With GGA-PBEsol, we obtain for Fe3Sn (space group P63/mmc) (+1% uniaxial strain along [1-100], other dimensions held) a mean nearest-neighbor separation of 2.500 Å, a shortest Sn nearest-neighbour distance of 2.680 Å and a longest center-to-vertex distance in the Sn coordination polyhedron of 2.721 Å.

With r²SCAN, we obtain for CuVF6 (space group R-3) (on the lattice of CrVF6) a mean nearest-neighbor separation of 1.849 Å and an average of the 6 shortest interatomic distances from the Cu site of 2.053 Å.

Calculations on CuMnGaS3 (space group P1) (spins up-up-down-down) with GGA-PBEsol yield a mean nearest-neighbor separation of 2.276 Å.

Calculations on C6H6N4O2 (space group P-1) (+3% biaxial strain in the (001) plane, other dimensions held) with HSE06+D3 yield a mean nearest-neighbor separation of 1.150 Å, a shortest N nearest-neighbour distance of 1.011 Å and a longest center-to-vertex distance in the N coordination polyhedron of 1.336 Å.

With r²SCAN, we obtain for BaRuO4 (space group I41/a) (on the lattice of CaRuO4) a mean nearest-neighbor separation of 1.873 Å and an average of the 8 shortest interatomic distances from the Ba site of 2.492 Å.

Calculations on Co9ZnGa2 (space group P4/mmm) (on the lattice of Cu9ZnGa2) with GGA-PBEsol yield a mean nearest-neighbor separation of 2.565 Å and an average of the 12 shortest interatomic distances from the Co site of 2.573 Å.

With r²SCAN, we obtain for Cd2GeSiP4 (space group I-4) (on the lattice of Pb2GeSiP4) a mean nearest-neighbor separation of 2.455 Å and an average of the 4 shortest interatomic distances from the Cd site of 2.870 Å.

With HSE, we obtain for YCuSTe (space group P21/c) (+2.25% shear strain between [010] and [100]) a mean nearest-neighbor separation of 2.491 Å, a shortest Cu nearest-neighbour distance of 2.294 Å and a longest center-to-vertex distance in the Cu coordination polyhedron of 2.679 Å.

With r²SCAN, we obtain for ScRh4In3 (space group R-3m) (+6.75% shear strain between [1-100] and [0001]) a mean nearest-neighbor separation of 2.737 Å, a shortest In nearest-neighbour distance of 2.731 Å and a longest center-to-vertex distance in the In coordination polyhedron of 2.854 Å.

Calculations on TiFeN (space group P4/nmm) (spins up-up-down-down) with GGA-PBEsol yield a mean nearest-neighbor separation of 1.976 Å.

With r²SCAN, we obtain for Ir (+3% shear strain between [110] and [001]) a mean nearest-neighbor separation of 2.695 Å, a shortest Ir nearest-neighbour distance of 2.695 Å and a longest center-to-vertex distance in the Ir coordination polyhedron of 2.753 Å.

Calculations on RuN3O3I (space group P63mc) (on the lattice of RuN3O3Br) with HSE06+D3 yield a mean nearest-neighbor separation of 1.422 Å and a first-shell ⟨d⟩ at the I site of 2.663 Å.

With r²SCAN, we obtain for Sn3PbO8 (space group Pm) (+2% biaxial strain in the (001) plane, other dimensions held) a mean nearest-neighbor separation of 2.125 Å, a shortest Sn nearest-neighbour distance of 2.084 Å and a longest center-to-vertex distance in the Sn coordination polyhedron of 2.365 Å.

Calculations on Sc4Pt3Zn (space group P4/mmm) (+1.6% biaxial strain in the (001) plane, other dimensions held) with r²SCAN yield a mean nearest-neighbor separation of 2.874 Å, a shortest Sc nearest-neighbour distance of 2.862 Å and a longest center-to-vertex distance in the Sc coordination polyhedron of 3.388 Å.

With GGA-PBEsol, we obtain for NbTiPt6 (space group P4/mmm) (on the lattice of NbCrPt6) a mean nearest-neighbor separation of 2.761 Å and an average of the 12 shortest interatomic distances from the Ti site of 2.762 Å.

With r2SCAN+rVV10, we obtain for MnTe2 (space group P63mc) (on the lattice of TiTe2) a mean nearest-neighbor separation of 2.709 Å and an average of the 6 shortest interatomic distances from the Mn site of 2.710 Å.